- (100) silicon with a 2×1 dimer reconstruction and every dimer atom singly Cl-terminated, etch step (*Si)2(*SiCl)Si• + ClF3(g) → (*Si)2(*SiCl)SiF + ClF2(g) (the dangling bond taking F from ClF3), 1.18 nm² surface cell: r²SCAN+rVV10 (remark: a structure isn't fully relaxed; other bonds change too) zero-point contribution to ΔE<sub>rxn</sub> from separated reactants to separated products -0.02 eV